First-principles data

## H3O⁺-assisted hydrolysis of GeH(OH)2–SiH3 (a cluster mimicking SiGe) at the Ge–Si bond in water, dissociative reaction path, 1 M etchant, 3 added explicit waters
LC-ωPBE-D3(BJ)/SMD//B3LYP-D4 results
remark: this method missed its lab check; probably too high, as the hydronium must stay beside the bond; ωB97M-V's barriers for Ge and SiGe are far above those from measured etch rates
Gibbs energy barrier at 25 °C (largest rise from the reactants or any minimum reached first): 216.7 kJ/mol
log10 of the Eyring rate per bond in s⁻¹ (25 °C, 1 mol/L of etchant): -25.2

## Si(110), with one H on each top Si atom, then modified (added HCl: 0.8 per nm²), recoil ejection of SiCl from the surface, kick along the outward normal to the group SiCl as a whole, which has 3 Si-Si bonds to the surface and whose Si lies 2.59 Å below the highest atom, 1.25 nm² cell at 0 K, one trajectory after a recoil of 10.49 eV
r²SCAN molecular dynamics results
magnetic moment within the SiCl's atomic spheres (at 120.4 fs): 0.22 μB
magnetic moment within the SiCl's atomic spheres (at 182 fs): 0.32 μB

## selenium-doped 2H-MoTe2 (P63/mmc) at a doping level of 5.4×10²⁰ atoms/cm³ (2.08% Te-site substitution), undoped r2SCAN+rVV10 cell shape and volume, layered bulk with periodically placed neutral dopants
r²SCAN+rVV10 results
remark: not checked against measurements
mean linear lattice strain if the cell were freed: -0.115 %
lattice strain along c if the cell were freed: -0.049 %
lattice strain perpendicular to c if the cell were freed: -0.149 %
linear lattice strain per dopant density: -2.13 Å³
theoretical change in the band gap from the dopants' lattice strain alone: 0.001 eV

## Ge at the Cu(111)/TaN(0001) coincidence interface with N-terminated WC-type TaN, solute coverage 1 atom per 0.66 nm², 4:3 coincidence cell, 30° rotation, TaN strained -0.6% and -0.6%
r2SCAN results
remark: not checked against measurements; an idealized interface, with no sites tried inside the TaN; the fracture surfaces are metastable
free-surface segregation energy from a substitutional site in bulk Cu (negative if bound) (solute on the TaN fracture surface): -1.17 eV

## c-Si (Fd-3m) containing 1.5×10²¹ V atoms per cm³ on lattice sites (3.12 at.%), periodic neutral impurities, r2SCAN lattice of the undoped host, spin-orbit coupling neglected
TASK on r²SCAN geometries results
remark: not checked against measurements; its carriers are neither clearly free nor bound; the valence band edge is ill-defined
mean energy of the majority-spin V d level in the conduction band (above the valence band edge): 1.35 eV
bottom of the majority-spin V d level in the conduction band (above the valence band edge): 1.06 eV
top of the majority-spin V d level in the conduction band (above the valence band edge): 2.08 eV
filling of the majority-spin V d level in the conduction band: 0.0 %
share on V of the majority-spin V d level in the conduction band: 58 %

## rearranged form of bare monoclinic ZrO2(001), surface area of 1.07 nm² per cell
HSE06//r²SCAN+rVV10 results
highest occupied level of the slab's upper half (relative to vacuum): -8.76 eV
lowest unoccupied level of the slab's upper half (relative to vacuum): -3.16 eV

## O-vacancy defect in an a-In-Ga-O film composition of In:Ga = 3:1 (atomic), sample #6, 180 atoms
r²SCAN + transition-state theory results
remark: a learned potential made the glass; not checked against measurements; corrected for the glass's own relaxation
log10 of the diffusivity's Arrhenius prefactor in cm²/s (charge +2, 100 to 400 °C): -0.3

## Ge(111):H with one H per top Ge, etch step (*Ge)3GeCl + H2O(g) → (*Ge)2GeCl(OH) + *GeH (H2O breaking the Ge-Ge back bond), surface area of 1.25 nm² per cell
transition-state theory on rev-vdW-DF2//r²SCAN+rVV10 results
remark: r2SCAN+rVV10 missed its lab check on barriers
log10 of the rate of crossing the barrier in s⁻¹ (from the gas at 1 Torr, per free site, 25 °C): -29.3
log10 of the rate of crossing the barrier in s⁻¹ (from the gas at 1 Torr, per free site, 250 °C): -15.8
log10 of the rate of crossing the barrier in s⁻¹ (from the gas at 1 Torr, per free site, 600 °C): -8.5
log10 of the rate constant of crossing the barrier in s⁻¹ (from the adsorbed state, 25 °C): -23.2
log10 of the rate constant of crossing the barrier in s⁻¹ (from the adsorbed state, 250 °C): -8.7